First-principles data

## Σ9 (221)[1-10] symmetric tilt grain boundary in fcc Cu, laterally clamped tension normal to the boundary at 0 K, bicrystal with 40 sites, least width 2.5 Å, boundary spacing 12 Å, 450 eV energy cutoff, clean bicrystal length as gauge length, tension counted positive
RPBE results
stress along the loading direction at 0% strain: -0.1 GPa
stress along the loading direction at 3% strain: 4.2 GPa
stress along the loading direction at 6% strain: 7.3 GPa
stress along the loading direction at 9% strain: 9.9 GPa